Calculated properties

We ran VASP (PBEsol, Makov-Payne) on VO3 (threefold site) with one Mg neighbor in 6 nm of HfO2 over 3 nm of SiO2 and found that its EB is 1.79 eV, its memory window (MW) is 2.90 V, its log10 of the retention time in seconds is 3.87 and its log10 of the erase time in seconds is -3.50.

When C2H4 on Ca in MgO(001) is calculated with VASP (PBE-D3), the EB is 0.296 eV.

When N2 adsorbed on NaF(001) under +1% strain is calculated with CCSD(T) embedded in MP2 and periodic PBE-D3, the EB is 0.0829 eV.